N on O's site in amorphous InGaZnO4 of low density (5.24 g/cm³), at an O site originally bonded to Ga at 1.81 Å, Ga at 1.85 Å, Zn at 2.01 Å by DD-PBE0 (remark: a learned potential made the glass; not checked against measurements, and a related check on crystals missed; one site in one model; may include the glass's own relaxation; includes a lasting rearrangement of the glass) -> E_CBM - E(+/-) 1.46 eV, E(+/-) - E_VBM 2.28 eV
N_O in amorphous In-Ga-Zn-O (In:Ga:Zn = 1:4:1), at an O site originally bonded to Zn at 1.96 Å, Zn at 1.98 Å, Ga at 2.02 Å, In at 2.17 Å by HISS (remark: a learned potential made the glass; not checked against measurements, and a related check on crystals missed; one site in one model; includes a lasting rearrangement of the glass) -> E_CBM - E(+/-) 1.45 eV, E(+/-) - E_VBM 2.49 eV